Computed values

1. amorphous ternary oxide containing indium and gallium in a mole ratio of 3 to 1, Ga atom (bonded to 4 O at 1.83 to 1.87 Å), defect-free, melt-quenched sample 6: DFT (r2SCAN) (remark: such values missed their lab check; a learned potential made the glass) ⁷¹Ga C_Q -14.4 MHz, asymmetry η<sub>Q</sub> of the quadrupole coupling tensor 0.87
2. amorphous ternary oxide containing gallium and zinc in a mole ratio of 1 to 1, Ga atom (bonded to 4 O; 3.32 Å from the defect) at an O vacancy with one H 2.5 Å away (charge -1; as H on metal; the missing O was bonded to 1 Ga and 2 Zn; the metals nearest to the vacant site are Ga at 1.6 Å, Zn at 1.7 Å, Zn at 2.2 Å, Ga at 2.9 Å and Ga at 3.3 Å): HSE06 on r²SCAN geometries (remark: such values missed their lab check; a learned potential made the glass; metals trap two of the electrons) ⁷¹Ga C_Q -13.6 MHz
3. amorphous ternary oxide containing gallium and zinc in a mole ratio of 5 to 1, Ga atom (bonded to 4 O; to 5 O without the defect; 3.85 Å from the defect) at an O vacancy holding two H (charge 0; as two H on metals; the missing O was bonded to 3 Ga; nearest metals Ga at 1.9 Å, Ga at 2.1 Å, Ga at 2.6 Å, Ga at 3.0 Å and Ga at 3.4 Å): LAK on r²SCAN geometries (remark: such values missed their lab check; a learned potential made the glass) ⁷¹Ga C_Q 28.8 MHz
4. amorphous Ga2O3, Ga atom (bonded to 4 O at 1.85 to 1.90 Å), defect-free, quenched sample 8: HSE06 on r²SCAN geometries (remark: such values missed their lab check; a learned potential made the glass) ⁷¹Ga C_Q -11.0 MHz
5. amorphous ternary oxide containing gallium and zinc in a mole ratio of 2 to 1, Ga atom (bonded to 4 O; 3.51 Å from the defect) at an O vacancy holding one H (charge -1; as H on metal; the missing O was bonded to 3 Ga; nearest metals Ga at 1.5 Å, Ga at 2.0 Å, Zn at 2.7 Å, Ga at 2.8 Å and Zn at 3.4 Å): LAK on r²SCAN geometries (remark: such values missed their lab check; a learned potential made the glass; metals trap two of the electrons) ⁷¹Ga C_Q 20.4 MHz
6. amorphous In-Ga oxide (In:Ga = 1:1), Ga atom (bonded to 4 O; 3.42 Å from the defect) at an O vacancy (charge +2; the missing O was bonded to 1 In and 2 Ga; nearest metals Ga at 1.8 Å, Ga at 2.3 Å, In at 2.5 Å, In at 3.1 Å and In at 3.4 Å): HSE06 on r²SCAN geometries (remark: such values missed their lab check; a learned potential made the glass) ⁷¹Ga C_Q 16.8 MHz
7. a-InGaZnO<sub>4</sub> cooled at a rate of 3 × 10¹² K/s, Ga atom (with a share of the trapped electrons; neighbours O at 1.86, 1.91 and 1.95 Å; nearest metal Ga at 2.35 Å; 1.95 Å from the defect) at an O vacancy holding one H (charge -1; as H on metal; the missing O was bonded to 3 Ga; nearest metals Ga at 1.7 Å, Ga at 2.0 Å, Ga at 2.2 Å, Ga at 3.0 Å and Zn at 3.3 Å): HSE06 on r²SCAN geometries (remark: such values missed their lab check; a learned potential made the glass; metals trap two of the electrons, and in HSE06 such forms are almost never as stable as charge +1) ⁷¹Ga C_Q -36.3 MHz, asymmetry η<sub>Q</sub> of the quadrupole coupling tensor 0.35
8. amorphous In-Ga oxide (In:Ga = 1:5), Ga atom (bonded to 4 O at 1.79 to 1.91 Å) (the higher in coupling of 2 such), defect-free, quenched sample 4: DFT (r2SCAN) (remark: such values missed their lab check; a learned potential made the glass) ⁷¹Ga C_Q 28.1 MHz, asymmetry η<sub>Q</sub> of the quadrupole coupling tensor 0.63
9. amorphous mixed oxide of indium, gallium and zinc in the atomic proportions 3:1:2, Ga atom (bonded to 4 O; 3.85 Å from the defect) at an O vacancy (charge +2; the missing O was bonded to 3 In; nearest metals In at 2.5 Å, In at 2.6 Å, In at 3.0 Å, Zn at 3.2 Å and Zn at 3.4 Å): LAK on r²SCAN geometries (remark: such values missed their lab check; a learned potential made the glass) ⁷¹Ga C_Q -9.2 MHz
10. amorphous In-Ga-Zn oxide (In:Ga:Zn = 3:2:1), Ga atom (bonded to 5 O; 2.38 Å from the defect) at interstitial H (charge -1; as a hydroxyl; nearest metals Zn at 2.4 Å, Ga at 2.4 Å, Ga at 2.5 Å, Ga at 2.7 Å and In at 2.9 Å): DFT (r2SCAN) (remark: such values missed their lab check; a learned potential made the glass; metals trap two of the electrons, and in HSE06 such forms are almost never as stable as charge +1; includes a lasting rearrangement of the glass; the sign means little, as η is near 1) ⁷¹Ga C_Q -21.0 MHz, asymmetry η<sub>Q</sub> of the quadrupole coupling tensor 0.96
11. amorphous In-Ga-Zn oxide (In:Ga:Zn = 1:4:1), Ga atom (bonded to 5 O at 1.88 to 2.03 Å), defect-free, quenched sample 8: DFT (r2SCAN) (remark: such values missed their lab check; a learned potential made the glass; the sign means little, as η is near 1) ⁷¹Ga C_Q -19.7 MHz, asymmetry η<sub>Q</sub> of the quadrupole coupling tensor 0.99
12. amorphous In-Ga-Zn oxide (In:Ga:Zn = 5:1:6), Ga atom (bonded to 4 O; 2.71 Å from the defect) at interstitial H (charge +1; as a hydroxyl; nearest metals Zn at 2.4 Å, Zn at 2.4 Å, In at 2.6 Å, Ga at 2.7 Å and In at 2.9 Å): LAK on r²SCAN geometries (remark: such values missed their lab check; a learned potential made the glass) ⁷¹Ga C_Q 8.9 MHz